Simulation summary

Q: What does PET-OMAD-S (machine-learned potential) give for Cd2Zn2SSe3 in R3m?
A: The bulk modulus is 57 GPa.

Task: estimate the PET-MAD-S 1.6 (machine-learned potential) result for Ga3Ge2RuY3 in P-62m.
Answer: bulk modulus 82 GPa

Q: What does rev-vdW-DF2 give for I2OSe in P21/m (with the lattice vectors of SOI2)?
A: The bulk modulus is 16 GPa.

Q: What does GFN1-xTB (tight binding) give for Cu7Hg in Fm-3m?
A: The bulk modulus is 59 GPa.